Computed values

LiEu₂Sn₇ in P-4m2 by PBE+U → lattice constant a 4.572 Å, lattice constant c 14.44 Å